According to r2SCAN+rVV10, one Kr atom in amorphous Al3O3N (at one cell's lowest site, centred 2.11 Å from the nearest atom of the undisturbed glass, closest contact Kr to O 2.55 Å) (remark: not checked against measurements; a learned potential made the glass) has a gas insertion energy E_ins (w.r.t. the free gas, negative for binding) of 2.80 eV and an E_sol(with ZPE) − E_sol(without ZPE) of 0.03 eV.

At the r2SCAN+rVV10 level, a Cl atom (in Cl3Ti; bonded to Ti, and to Ti of the surface; one of 2 alike) of the adsorbed product of the step TiCl4 → TiCl3* + Cl* on clean rutile TiO2(110) (coverage 0.87 per nm²) (remark: the product may have lower forms) shows a bonded Cl–Ti distance of 2.43 Å, an adsorbate–surface Cl–Ti bond length of 2.52 Å and a vertical distance above the highest heavy atom of the adsorbate-free surface of 1.2 Å.

According to PBEsol on rescaled r2SCAN geometries, the bound vacancy–helium pair in aluminum (Fm-3m, #225) (He next to 12 Al, including the vacancy's formation, He taken from He gas) (remark: not checked against measurements) has a dissolution energy neglecting zero-point vibrations of 1.71 eV and a solution energy E_sol with r²SCAN ZPE of 1.78 eV.

According to r2SCAN-D4/SMD//B3LYP-D4, the wet-chemical oxidation of the Si-H bond in a Si(SiH3)F2-H cluster representing silicon by aqueous HO2⁻ (3 further explicit waters, etchant at 1 mol/L, multistep oxidation) (remark: this method missed its lab check; the change with temperature is unreliable) has a log10 of the pseudo-first-order Eyring rate constant per bond in s⁻¹ at 80 °C and 1 mol/L etchant of 3.5.

According to r2SCAN+rVV10, the ligand transfer F* + TiCl4 → Cl* + TiFCl3, which hands Cl to a top Mg atom (originally bonded to 5 F) on MgF2(110) surface (1.58 nm² cell) (remark: not checked against measurements) has a pre-reaction adsorption energy, negative for a bound state of -1.47 eV.

According to r2SCAN meta-GGA, the complex formed by a carbon-on-silicon antisite and a fluorine substitutional on carbon in 4H-silicon carbide (4H polytype, charge -1, on the C site with 4 Si at 1.88 to 1.90 Å and the Si site with 4 C at 1.89 to 1.90 Å) (remark: such values missed their lab check; the frozen core may make Si's shifts 10 to 20% too large) has a silicon 2p initial-state core-level shift (CLS) in binding energy with respect to the pristine crystal, for the one atom with the lower value among 2 inequivalent types 2.7 Å from the center of the defect of -0.29 eV, an initial-state Si 2p core-level shift (CLS, binding-energy scale) from pristine bulk for one atom in the shell 2.7 Å from the defect center, higher in value of the shell's 2 site classes of 0.22 eV, a Si 2p EB(defective) − EB(pristine) in the initial-state picture for an atom 2.8 Å from the defect centre of -0.27 eV, an initial-state Si 2p core-level shift (CLS) in binding energy vs. pristine bulk, mean over 2 atoms 2.9 Å from the defect centre of -0.29 eV, a Si 2p EB(defective) − EB(pristine) in the initial-state picture for an atom 3.3 Å from the defect centre of -0.62 eV and an initial-state Si 2p core-level shift (CLS) in binding energy vs. pristine bulk, mean over 2 atoms 3.5 Å from the defect centre of -0.56 eV.

At the r2SCAN+rVV10//rev-vdW-DF2 level, the reaction CH3OH* → CH3* + OH* on Ir(211) precovered with 1.6 (MeCp) per nm² (1.82 nm² cell) (remark: the same calculation in rev-vdW-DF2 missed its lab check on clean surfaces' barriers; a lower path, on which other bonds change too, may exist) shows an activation energy from the adsorbed reactant of 1.54 eV, a transition-state energy relative to the separately adsorbed products of 2.88 eV and an ETS − E(gas-phase reactant) of 0.57 eV.

At the DD-RSH-CAM level, a cadmium substitutional on indium in wurtzite indium nitride (P6_3mc, #186) shows a nearest-neighbour distance dNN of Cd (neighbour: N), charge +1 of 2.16 Å, a displacement of Cd from the lattice site in charge state +1 of 0.17 Å, a nearest-neighbour distance dNN of Cd (neighbour: N), charge 0 of 2.21 Å and a displacement of Cd from the lattice site in charge state 0 of 0.09 Å.